DFT results

[Hg(C₂H₇NO)(OH)]+ in aqueous media, T-shaped, singlet, ligand bound by 1 alcohol OH and 1 amine N, protonated at coordinated alcohol O; ligand, in any protonation state: ethanolamine; B3LYP-D4/C-PCM with 12 explicit outer waters; mean mercury–amine nitrogen bond length 2.096 Å; average bond distance between Hg and the ligand's alcohol OH group 2.742 Å; mean Hg–O(hydroxido) bond length 2.022 Å; number of hydrogen bonds donated to outer-sphere water molecules 3; number of hydrogen bonds donated to the solute by outer-shell water molecules 3